DFT results

OH-terminated amorphous SiO2 (4.1 OH nm⁻²), reaction O-H* + HfCp(NMe2)3 → O-Hf(C5H5)(NMe2)2* + HNMe2 (HfCp(NMe2)3 = (cyclopentadienyl)tris(dimethylamido)hafnium) at a full inhibitor layer of butyltrihydroxysilane (bound by Si(nBu)(OH)3 + H* → SiC4H11O2* + H2O; 2.8 per nm²), 1.45 nm² surface unit cell, gas-phase pressure of 10 Pa by transition-state theory on HSE06-D3(BJ)//r2SCAN+rVV10 (remark: not checked against measurements; an unconfirmed saddle; one patch of a glass that a learned potential made; the separated products may be too high; the slab has a lower form; with estimated vibrations) => log10 of the net rate per site in s⁻¹ at 150 °C, ignoring competing reactions -11.1, log10 of the net rate per site in s⁻¹ at 250 °C, ignoring competing reactions -9.9, log10 of the net rate per site in s⁻¹ at 350 °C, ignoring competing reactions -9.1
OH-terminated amorphous Al2O3 (7.2 OH nm⁻²), reaction O-H* + MoO2Br2 → O-MoO2Br* + HBr at a full inhibitor layer of aniline (bound by aniline + OH* → C6H6N* + H2O; 4.5 per nm²), less one molecule per cell,, 1.11 nm² surface unit cell, gas-phase pressure of 10 Pa by transition-state theory on HSE06-D3(BJ)//r2SCAN+rVV10 (remark: not checked against measurements; from a constrained structure, not a true saddle; one patch of a glass that a learned potential made; the products lie above the transition state; the slab has a lower form; with estimated vibrations) => log10 of the net rate per site in s⁻¹ at 250 °C, ignoring competing reactions -3.9, log10 of the net rate per site in s⁻¹ at 400 °C, ignoring competing reactions -3.1, log10 of the net rate per site in s⁻¹ at 550 °C, ignoring competing reactions -2.6
bare Ru(0001), reaction HfCl4 → HfCl3* + Cl* at a full inhibitor layer of butanal (bound by butanal → C4H7O* + ½ H2; 3.8 per nm²), less one molecule per cell,, 1.57 nm² cell, gas at 10 Pa by transition-state theory on r2SCAN+rVV10 (remark: not checked against measurements; from a constrained structure, not a true saddle; the inhibitors move aside, over an unknown barrier; the product can fall back, so it assumes a further step that takes 1 s; with estimated vibrations) => log10 of the net rate per site in s⁻¹ at 150 °C, ignoring competing reactions 1.9, log10 of the net rate per site in s⁻¹ at 250 °C, ignoring competing reactions 1.7, log10 of the net rate per site in s⁻¹ at 350 °C, ignoring competing reactions 1.5
clean W(110), reaction SiH(NMe2)3 → Si(NMe2)3* + H* (SiH(NMe2)3 = tris(dimethylamino)silane) at a full inhibitor layer of (dimethylamino)trimethylsilane (bound by SiMe3(NMe2) → SiC5H14N* + ½ H2; 2.0 per nm²), 1.48 nm² surface unit cell, gas-phase pressure of 10 Pa by transition-state theory on rev-vdW-DF2//r2SCAN+rVV10 (remark: not checked against measurements; a product has no bond to the surface, and might desorb; from a constrained structure, not a true saddle; other bonds change too; with estimated vibrations) => log10 of the net rate per site in s⁻¹ at 150 °C, ignoring competing reactions -18.7, log10 of the net rate per site in s⁻¹ at 250 °C, ignoring competing reactions -15.9, log10 of the net rate per site in s⁻¹ at 350 °C, ignoring competing reactions -14.0
amorphous Si3N4 with 4.3 NH2 and 4.3 NH per nm², reaction CoCp(CO)2 → Co(C5H5)(CO)* + CO (CoCp(CO)2 = dicarbonyl(cyclopentadienyl)cobalt), 1.16 nm² cell, gas at 10 Pa by transition-state theory on HSE06-D3(BJ)//r2SCAN+rVV10 (remark: r2SCAN+rVV10 missed its lab check on sticking probabilities; a spin crossing wasn't calculated; its edge-sharing tetrahedra may be unusually reactive; its electronic state is in doubt; one patch of a glass that a learned potential made; the slab has a lower form; with estimated vibrations) => log10 of the net rate per site in s⁻¹ at 150 °C, ignoring competing reactions -7.0, log10 of the net rate per site in s⁻¹ at 250 °C, ignoring competing reactions -6.1, log10 of the net rate per site in s⁻¹ at 350 °C, ignoring competing reactions -5.4, log10 of the net rate per site in s⁻¹ at 450 °C, ignoring competing reactions -4.9
amorphous HfO2 with 6.7 OH per nm², reaction HfCl4 → HfCl3* + Cl* at a full inhibitor layer of bis(dimethylamino)dimethylsilane (bound by SiMe2(NMe2)2 + H* → SiC4H12N* + C2H7N; 1.7 per nm²), less one molecule per cell,, 1.19 nm² cell, gas at 10 Pa by transition-state theory on optB88-vdW//r2SCAN+rVV10 (remark: not checked against measurements; one patch of a glass that a learned potential made; the product can fall back, so it assumes a further step that takes 1 s; with estimated vibrations) => log10 of the net rate per site in s⁻¹ at 150 °C, ignoring competing reactions -0.5, log10 of the net rate per site in s⁻¹ at 250 °C, ignoring competing reactions -0.2, log10 of the net rate per site in s⁻¹ at 350 °C, ignoring competing reactions 0.0
clean Mo(110), reaction IiPr → C9H15N2* + H* (by C-H scission; IiPr = 1,3-diisopropylimidazol-2-ylidene), 1.12 nm² surface unit cell, gas-phase pressure of 10 Pa by transition-state theory on rev-vdW-DF2//r2SCAN+rVV10 (remark: this method missed its lab check on sticking probabilities; assumes that the H is carried off) => log10 of the net rate per site in s⁻¹ at 150 °C, ignoring competing reactions 4.3, log10 of the net rate per site in s⁻¹ at 250 °C, ignoring competing reactions 4.3, log10 of the net rate per site in s⁻¹ at 350 °C, ignoring competing reactions 4.2, log10 of the net rate per site in s⁻¹ at 450 °C, ignoring competing reactions 4.2
clean Cu(111), reaction Hf(NEtMe)4 → Hf(NEtMe)3* + NEtMe* (Hf(NEtMe)4 = tetrakis(ethylmethylamido)hafnium) at a full inhibitor layer of pyridine (bound by pyridine → C5H4N* + ½ H2; 4.7 per nm²), less one molecule per cell,, 1.48 nm² surface unit cell, gas-phase pressure of 10 Pa by transition-state theory on rev-vdW-DF2//r2SCAN+rVV10 (remark: not checked against measurements; from a constrained structure, not a true saddle; the final products' energy is unknown; with estimated vibrations) => log10 of the net rate per site in s⁻¹ at 150 °C, ignoring competing reactions -33.7, log10 of the net rate per site in s⁻¹ at 250 °C, ignoring competing reactions -28.4, log10 of the net rate per site in s⁻¹ at 350 °C, ignoring competing reactions -24.7
OH-terminated amorphous TiO2 (4.1 OH nm⁻²), reaction EtOH → OEt* + H* (by O-H scission; EtOH = ethanol), 1.46 nm² surface unit cell, gas-phase pressure of 10 Pa by transition-state theory on ωB97M-V//r2SCAN+rVV10 (remark: r2SCAN+rVV10 missed its lab check on sticking probabilities; one patch of a glass that a learned potential made; the product can fall back, so it assumes a further step that takes 1 s; the saddle may be that of another motion; with estimated vibrations) => log10 of the net rate per site in s⁻¹ at 150 °C, ignoring competing reactions -6.8, log10 of the net rate per site in s⁻¹ at 250 °C, ignoring competing reactions -7.7, log10 of the net rate per site in s⁻¹ at 350 °C, ignoring competing reactions -8.5, log10 of the net rate per site in s⁻¹ at 450 °C, ignoring competing reactions -9.1